CdI2-type SiS2 in P-3m1, B on Si's site / the study of a defect (r2SCAN+rVV10, against HSE06's band edges) / defect's formation energy in mid-gap, under the growth that favours it 2.15 eV
O10 Sn3 Ti2 in Cmm2, point defect Ir<sub>Sn</sub> / the study of a defect (r2SCAN, against HSE06's band edges) / defect's formation energy in mid-gap, under the growth that favours it 0.56 eV
Sc2S3 in Fddd, N on S's site / the study of a defect (r2SCAN, against HSE06's band edges, with one trapped carrier's self-interaction removed) / defect's formation energy in mid-gap, under the growth that favours it 1.70 eV
Cd1 Mg2 S2 Se1 in Cmc2<sub>1</sub>, point defect O<sub>i</sub> / the study of a defect (r2SCAN+rVV10, against HSE06's band edges) / defect's formation energy in mid-gap, under the growth that favours it 1.87 eV / interstitial's formation energy in mid-gap, from its element -0.90 eV
ordered Ga<sub>1.75</sub>Al<sub>0.25</sub>O<sub>3</sub> in P-1, point defect Ni<sub>i</sub> / the study of a defect (r2SCAN, against HSE06's band edges) / defect's formation energy in mid-gap, under the growth that favours it 2.28 eV / interstitial's formation energy in mid-gap, from its element 2.28 eV
ordered Mg<sub>0.4</sub>Cd<sub>0.6</sub>Se in I-4m2, point defect Sb<sub>Se</sub> / the study of a defect (r2SCAN+rVV10, against HSE06's band edges, with one trapped carrier's self-interaction removed) / defect's formation energy in mid-gap, under the growth that favours it 1.19 eV
Ag1 As1 S1 in Pnma, point defect H<sub>i</sub> / the study of a defect (r2SCAN, against HSE06's band edges) / defect's formation energy in mid-gap, under the growth that favours it 1.45 eV
AgCuGa2O4 in P-6m2, interstitial C / the study of a defect (r2SCAN, against HSE06's band edges) / defect's formation energy in mid-gap, under the growth that favours it 5.77 eV / interstitial's formation energy in mid-gap, from its element 4.42 eV
Ba2Bi2O5 in P21/c, interstitial As / the study of a defect (r2SCAN, against HSE06's band edges) / defect's formation energy in mid-gap, under the growth that favours it 2.92 eV / interstitial's formation energy in mid-gap, from its element 1.26 eV
As4 Cd1 In4 S1 in R3m, point defect H<sub>i</sub> / the study of a defect (r2SCAN+rVV10, against HSE06's band edges) / defect's formation energy in mid-gap, under the growth that favours it 1.25 eV
In4SbAs3 in P-43m, interstitial H / the study of a defect (r2SCAN+rVV10, against HSE06's band edges) / defect's formation energy in mid-gap, under the growth that favours it 1.35 eV
epsilon-bismuth oxide, point defect Na<sub>i</sub> / the study of a defect (r2SCAN, against HSE06's band edges, with one trapped carrier's self-interaction removed) / defect's formation energy in mid-gap, under the growth that favours it 0.76 eV / interstitial's formation energy in mid-gap, from its element -0.89 eV
4H-gallium selenide, point defect Pt<sub>Se</sub> / the study of a defect (r2SCAN+rVV10, against HSE06's band edges) / defect's formation energy in mid-gap, under the growth that favours it 1.82 eV
Au1 P1 Sr2 in P2<sub>1</sub>/m, point defect Mo<sub>P</sub> / the study of a defect (r2SCAN+rVV10, against HSE06's band edges) / defect's formation energy in mid-gap, under the growth that favours it 4.03 eV
cubic diamond (carbon), point defect Ga<sub>C</sub> / the study of a defect (r2SCAN, against HSE06's band edges) / defect's formation energy in mid-gap, under the growth that favours it 7.34 eV
GeSe2 in Fdd2, Sc on Ge's site / the study of a defect (r2SCAN+rVV10, against HSE06's band edges, with one trapped carrier's self-interaction removed) / defect's formation energy in mid-gap, under the growth that favours it 1.01 eV
In2 Se5 in C2/m, point defect Mn<sub>In</sub> / the study of a defect (r2SCAN+rVV10, against HSE06's band edges) / defect's formation energy in mid-gap, under the growth that favours it 0.05 eV
Bi1 La1 O4 in C2/c, point defect Br<sub>i</sub> / the study of a defect (r2SCAN, against HSE06's band edges) / defect's formation energy in mid-gap, under the growth that favours it 3.01 eV / interstitial's formation energy in mid-gap, from its element 1.93 eV
Ag2 Al2 S3 Se1 in C2, point defect P<sub>S</sub> / the study of a defect (r2SCAN, against HSE06's band edges) / defect's formation energy in mid-gap, under the growth that favours it 1.06 eV
1T-titanium disulfide, point defect Cu<sub>i</sub> / the study of a defect (r2SCAN+rVV10, against HSE06's band edges) / defect's formation energy in mid-gap, under the growth that favours it 0.06 eV / interstitial's formation energy in mid-gap, from its element -0.52 eV
B1 Ga7 N8 in Cm, point defect Zn<sub>Ga</sub> / the study of a defect (r2SCAN, against HSE06's band edges) / defect's formation energy in mid-gap, under the growth that favours it 1.19 eV
Ba7 O24 Sr1 Ti8 in I4mm, point defect Al<sub>Ti</sub> / the study of a defect (r2SCAN, against HSE06's band edges) / defect's formation energy in mid-gap, under the growth that favours it 0.29 eV
rhombohedral BiAlO<sub>3</sub>, point defect Sb<sub>Al</sub> / the study of a defect (r2SCAN, against HSE06's band edges, with one trapped carrier's self-interaction removed) / defect's formation energy in mid-gap, under the growth that favours it 0.04 eV
As4 Cd2 Si1 Sn1 in I-4, point defect C<sub>As</sub> / the study of a defect (r2SCAN+rVV10, against HSE06's band edges) / defect's formation energy in mid-gap, under the growth that favours it 2.72 eV
GeSi7O16 in P3121, interstitial Be / the study of a defect (r2SCAN, against HSE06's band edges) / defect's formation energy in mid-gap, under the growth that favours it 2.49 eV / interstitial's formation energy in mid-gap, from its element -0.79 eV
wolframite-type magnesium molybdate in P2/c, point defect Ag<sub>i</sub> / the study of a defect (r2SCAN, against HSE06's band edges) / defect's formation energy in mid-gap, under the growth that favours it 3.18 eV / interstitial's formation energy in mid-gap, from its element 3.18 eV
ordered AlSb<sub>0.75</sub>As<sub>0.25</sub> in P-43m, point defect Pd<sub>Al</sub> / the study of a defect (r2SCAN+rVV10, against HSE06's band edges) / defect's formation energy in mid-gap, under the growth that favours it 2.51 eV
S1 Sc2 Se2 in C2/m, point defect H<sub>i</sub> / the study of a defect (r2SCAN, against HSE06's band edges) / defect's formation energy in mid-gap, under the growth that favours it 1.18 eV
indium monosulfide in Pnnm, point defect Zn<sub>In</sub> / the study of a defect (r2SCAN, against HSE06's band edges) / defect's formation energy in mid-gap, under the growth that favours it 1.12 eV
Al1 As1 Ga1 Sb1 in R3m, point defect O<sub>i</sub> / the study of a defect (r2SCAN, against HSE06's band edges) / defect's formation energy in mid-gap, under the growth that favours it 2.96 eV / interstitial's formation energy in mid-gap, from its element -2.01 eV
Ca3 P4 Si2 in P2<sub>1</sub>/c, point defect Ge<sub>P</sub> / the study of a defect (r2SCAN, against HSE06's band edges) / defect's formation energy in mid-gap, under the growth that favours it 0.67 eV
indium phosphide, point defect Li<sub>In</sub> / the study of a defect (r2SCAN, against HSE06's band edges) / defect's formation energy in mid-gap, under the growth that favours it 1.86 eV